Calculated properties

With r²SCAN, we obtain for Al23V4 (P63/mmc, #194) a 11 component of the elastic stiffness tensor in Voigt notation of 208 GPa, a 12 component of the elastic stiffness tensor in Voigt notation of 54.0 GPa, a 13 component of the elastic stiffness tensor in Voigt notation of 58.9 GPa, a 33 component of the elastic stiffness tensor in Voigt notation of 213 GPa and a 44 component of the elastic stiffness tensor in Voigt notation of 53.9 GPa. Calculations on Co2InIr2Ti2Zn (P-4m2, #115) with r²SCAN yield a 11 component of the elastic stiffness tensor in Voigt notation of 318 GPa, a 12 component of the elastic stiffness tensor in Voigt notation of 88.3 GPa, a 13 component of the elastic stiffness tensor in Voigt notation of 166 GPa, a 33 component of the elastic stiffness tensor in Voigt notation of 246 GPa, a 44 component of the elastic stiffness tensor in Voigt notation of 107 GPa and a 66 component of the elastic stiffness tensor in Voigt notation of 41.4 GPa. Calculations on wurtzite-stannite Cu2ZnGeS4 (Pmn21) with r²SCAN yield a 44 component of the elastic stiffness tensor in Voigt notation of 31.7 GPa, a 55 component of the elastic stiffness tensor in Voigt notation of 31.1 GPa and a 66 component of the elastic stiffness tensor in Voigt notation of 34.9 GPa. With r²SCAN, we obtain for Ag4Al3Zn (I4/mmm, #139) a 11 component of the elastic stiffness tensor in Voigt notation of 145 GPa, a 12 component of the elastic stiffness tensor in Voigt notation of 87.5 GPa, a 13 component of the elastic stiffness tensor in Voigt notation of 84.6 GPa, a 33 component of the elastic stiffness tensor in Voigt notation of 115 GPa, a 44 component of the elastic stiffness tensor in Voigt notation of 22.4 GPa and a 66 component of the elastic stiffness tensor in Voigt notation of 38.1 GPa.